amorphous InGaZnO$_{4}$, O atom (bonded to 1 In, 1 Ga and 1 Zn; 3.21 Å from the defect) at an O vacancy (charge 0; the missing O was bonded to 3 In; nearest metals In at 1.7 Å, In at 1.8 Å, In at 2.1 Å, Zn at 3.1 Å and In at 3.2 Å)
functional: DFT (r2SCAN)
remark: such values missed their lab check; a learned potential made the glass
NQCC C_Q for ¹⁷O: 4.56 MHz
quadrupolar asymmetry: 0.12

aqueous cleavage of the Si-H bond of Si-H on the dimer of a nine-atom cage cut from Si(100) and capped with H (a cluster model of silicon) by water, 3 further explicit waters, in pure water, associative path
functional: B3LYP-D4/C-PCM
remark: this method missed its lab check
Gibbs free energy rise ΔG (25 °C, between the two barrier-defining points of ωB97M-V): 150.4 kJ mol⁻¹

appearance of Cl⁺ from gaseous WCl$_{5}$(C$_{2}$H$_{4}$) under electron impact (co-products: WCl$_{4}$(C$_{2}$H$_{4}$) + 2 e⁻)
functional: r2SCAN-D4//ωB97X-D3(BJ)
remark: not checked against measurements; a ground state's spin is unsure
E$_{th}$ (thermochemical, 0 K): 15.59 eV

conversion of MoO$_{2}$I$_{2}$ and SiH$_{3}$N(CH$_{3}$)$_{2}$ into MoO$_{2}$(N(CH$_{3}$)$_{2}$)I and SiH$_{3}$I by ligand exchange in the vapor phase
functional: ωB97M-V//ωB97X-D3(BJ)
remark: not checked against measurements
ΔH$_{r}$(T = 298 K): -21.8 kJ mol⁻¹
Gibbs free energy change for the reaction at 100 °C and 1 bar: -18.3 kJ mol⁻¹
Gibbs free energy change for the reaction at 200 °C and 1 bar: -17.3 kJ mol⁻¹
Gibbs free energy change for the reaction at 300 °C and 1 bar: -16.3 kJ mol⁻¹
Gibbs free energy change for the reaction at 400 °C and 1 bar: -15.3 kJ mol⁻¹

free-standing ($\bar{1}$11) slab of monoclinic (P21/c) HfO$_{2}$ with 5 cation layers, with 5 H2O taken up on each face per 44 Å² cell
functional: one-shot HSE06 on r2SCAN+rVV10 orbitals and geometries
remark: this method missed its lab check; some molecules are loosely bound and turn easily; sensitive to the arrangement of H; the k-mesh can miss a band edge
ionisation energy I from bulk E$_{v}$ (mean of top and bottom faces): 7.28 eV

a-InGaZnO (In:Ga:Zn = 3:1:1), O atom (bonded to 1 In, 1 Ga and 2 Zn; 3.30 Å from the defect) at interstitial H (charge +1; as a hydroxyl; nearest metals In at 2.6 Å, Zn at 2.7 Å, In at 2.7 Å, Ga at 2.7 Å and In at 2.8 Å)
functional: DFT (r2SCAN)
remark: such values missed their lab check; a learned potential made the glass
NQCC C_Q for ¹⁷O: 1.48 MHz
quadrupolar asymmetry: 0.63

Ta$_{2}$Si [No. 140], missing tantalum atom
functional: r2SCAN + transition-state theory with r2SCAN vibrations
remark: this method missed its lab check on diffusion in compounds
log10 of the defect diffusion coefficient along the c axis in cm²/s at 300 °C: -29.0

ZrO$_{2}$:(Sc,Ta) in the polar Pca2₁ phase, on 3.12% and 3.12% of cation sites respectively, stress-free, one quasi-random Zr30ScTaO64 cell, lowest unconstrained path found for polarization reversal in 32 formula units
functional: HSE06 on r2SCAN+rVV10 geometries
calculated band gap (at the transition state): 5.52 eV

antiparallel ZrSe$_{2}$/GaSe heterobilayer with AbbA BaC stacking (ZrSe$_{2}$ on top), sites lettered from the bottom, anions in capitals, strained to a common lattice
functional: rev-vdW-DF2
remark: not checked against measurements
valence band edge referenced to the upper vacuum level: -5.769 eV
conduction band minimum relative to the top vacuum level: -5.345 eV

H at an interstitial site in amorphous Ga-Zn oxide (Ga:Zn = 1:1 at. ratio), 162-atom sample no. 5
functional: HSE06 + transition-state theory with r2SCAN prefactors
remark: a learned potential made the glass; the activation energy is too high, to judge by measurements
log10 D (cm²/s) at 100 °C, q = +1: -15.4
log10 D (cm²/s) at 200 °C, q = +1: -12.6
log10 D (cm²/s) at 300 °C, q = +1: -10.8
log10 D (cm²/s) at 400 °C, q = +1: -9.5

Si$_{2}$N$_{2}$O (amorphous, surface groups per nm²: 1.7 NH$_{2}$, 3.4 OH, 3.4 NH), etch step (*NH)2(*O)Si(OH) + HF(g) → (*NH)(*O)SiF(OH) + *NH2 (HF breaking the Si-N back bond, with a neighbouring group of the surface as the proton's relay), at the Si that starts bonded to O at 1.62, O at 1.66, N at 1.70 and N at 1.73 Å, whose 1.70 Å bond breaks, 1.18 nm² cell
functional: r2SCAN+rVV10
remark: its edge-sharing tetrahedra may be unusually reactive; one patch of a glass that a learned potential made; one site of one small amorphous model; the surface is metastable, as it has a lower form
outward supercell dipole with surface-bound products minus that of the starting surface: -0.07 e Å

amorphous SiO$_{2}$ with 4.1 OH/nm², reaction O-H* + Hf(NMe2)4 → O-Hf(NMe2)3* + HNMe2 (Hf(NMe2)4 = tetrakis(dimethylamido)hafnium) at a full inhibitor layer of trimethoxy(propyl)silane (bound by Si(nPr)(OMe)3 + H* → SiC5H13O2* + CH4O; 2.8 per nm²), 1.45 nm² cell
functional: r2SCAN+rVV10
remark: not checked against measurements; one patch of a glass that a learned potential made; the slab has a lower form
E(separated products) − E(separated reactants): 0.33 eV